DFT results

trigonal Nb₂MoSe₂Te₄ [P3m1, no. 156]; OFR2; density of states within about 0.4 eV of the Fermi level: 0.627 states/eV per atom
2H-NbSe2 [P63/mmc], Cl substituting for Se, 1 in 16; rVV10 (remark: doubtful: the cells may differ in a second way, such as a distortion that only some of them made, so their differences needn't come from the stated change); density of states within about 0.4 eV of the Fermi level: 0.672 states/eV per atom